First-principles data

crystal	space group	system	method	remark	electron affinity (EA) [eV]
monoclinic CaTi₂WO₈ (100) surface	No. 12	10.5 Å film	DFT-PBEsol	-	5.0
HPbOI	-	free-standing 2D crystal	r2SCAN+rVV10	-	2.9
orthorhombic HgZnSe₂ (100) surface	No. 33	7.2 Å film	DFT-r2SCAN	-	4.4
PbBrI	Pnma	(010) surface, 11.2 Å film	r2SCAN+rVV10	-	3.8
Mo2Se3Te	C2/m	sheet, 1 layer	rVV10	doubtful	4.2
orthorhombic ZrNiGe (010) surface	No. 62	3.9 Å film	DFT-HSE06	doubtful	4.2
orthorhombic NaCa₃Bi₂H (100) surface	No. 71	9.2 Å film	DFT-HSE06	-	2.5
TlHBr₂	-	film, in (100) orientation,, about 7 Å thick (on the ordered crystal's own axes)	WC	-	3.3
Ga₃TeSeS	-	aluminum dopant on a gallium site (next to 1 Ga, 1 S and 2 Te) in a sheet, 8.33% Al	DFT-r2SCAN	doubtful	3.6
CsCaInBr6	P312	(11-20) surface, 14.4 Å film	mBEEF	-	4.3
orthorhombic PbClBr (110) surface	No. 62	7.8 Å film	DFT (LDA)	-	3.8
tetragonal Cs₂HgF₄ (001) surface	No. 139	14.2 Å film	WC	-	2.3
Ge₆SnSe₈	-	free-standing 2D crystal	DFT-PBEsol	-	4.8
hexagonal YAuO₂ (10-10) surface	No. 194	6.1 Å film	DFT (LDA)	-	2.9
Hf2PtSe4Te2	Cm	sheet, 1 layer	SCAN	doubtful	4.5
PtBiS	P213	(001) surface, 6.3 Å film	HSEsol+SOC	-	4.4
orthorhombic CaTiN₂ (100) surface	No. 59	9.0 Å film	DFT-PBEsol	-	2.4
orthorhombic Cu₂SiS₃ (110) surface	No. 36	10.9 Å film	r2SCAN+D4	-	3.9
tetragonal In₃Al₂AsSb₄ (100) surface	No. 119	4.5 Å film	DFT-HSE06	-	3.9
HfSeTe	Pm	sheet, 2 layers	HSE12s	doubtful	4.8
TeSe	P212121	(001) surface, 5.6 Å film	DFT (LDA)	-	3.8
orthorhombic potassium monophosphide (100) surface	No. 19	6.0 Å film	DFT-PBEsol	-	1.8
monoclinic ScIn₂GaN₄ (010) surface	No. 8	8.0 Å film	HISS	-	4.2
ZrSn₄S₁₀	-	free-standing 2D crystal	TM	-	5.6
monoclinic Mg₂Cd₂ZnS₅ (010) surface	No. 8	6.0 Å film	DFT-r2SCAN	-	3.4
orthorhombic GaAl₂P₃ (110) surface	No. 20	10.4 Å film	HISS	-	4.5
Rb2In2As2O	C2/m	(010) surface, 6.4 Å film	DFT-HSE06	-	3.0
monoclinic Pb₂RuBiO₆ (001) surface	No. 14	4.2 Å film	r2SCAN+rVV10	not the ground state	4.3
rhombohedral In₄GaAs₅ (11-20) surface	No. 160	4.2 Å film	DFT-HSE06	-	3.3
monoclinic Pb₃Sn₂Se₂Te₃ (100) surface	No. 12	12.8 Å film	DFT-HSE06	-	3.9
orthorhombic CaSn₂Te₃ (100) surface	No. 71	11.2 Å film	DFT-PBEsol	-	3.8
orthorhombic In₄AlAsSb₄ (010) surface	No. 44	9.0 Å film	DFT-HSE06	-	3.7